DFT results

dielectric-dependent range-separated hybrid r2SCAN gives selenium ad-atom on a free-standing single sheet of hexagonal BN (remark: the conduction band edge is a weakly bound state; such values missed their lab check) a (+/0) defect level below the bottom of the conduction band of 6.60 eV and a (0/−) defect level below the bottom of the conduction band of 2.84 eV.
optB88-vdW//rev-vdW-DF2 predicts that RhH(PF3)3* → Rh(PF3)3* + H* on Al/Rh-terminated RhAl(110) (remark: this method puts whole depositions too far uphill) has a ΔE_rxn (species adsorbed separately) of -0.18 eV.